First-principles data

* 3C-SiC (F-43m), Zr on C's site, charge +2, Zr relaxed off the site, like an interstitial beside a vacancy: hybrid DFT (HSE06) (remark: from a small supercell, whose images affect the defect strongly) interatomic distance from Zr to each of its 3 nearest C among the neighbours of Zr and of its original site 2.19 Å, Zr–C bond-stretching force constant k (3 closest C among the neighbours of Zr and of its original site) 10.5 eV/Å², interatomic distance from Zr to each of its 3 nearest Si among the neighbours of Zr and of its original site 2.34 Å, Zr–Si bond-stretching force constant k (3 closest Si among the neighbours of Zr and of its original site) 18.8 eV/Å², 4th shortest Zr···Si contact distance among Si atoms adjacent to Zr or to its initial position 2.98 Å, stretching constant k(Zr–Si) for the 4th nearest Si among atoms neighboring Zr or its starting site 2.2 eV/Å²
* cubic diamond (C), substitutional Zr dopant, charge state q = 0: hybrid DFT (HSE06) (remark: from a small supercell, whose images affect the defect strongly) shortest Zr–C distance around Zr (×3) 1.87 Å, Zr–C bond-stretching force constant (3 nearest C neighbours) 36.5 eV/Å², Zr–C distance (4th nearest C atom) 2.11 Å, Zr–C stretching force constant for the 4th nearest C atom 17.7 eV/Å²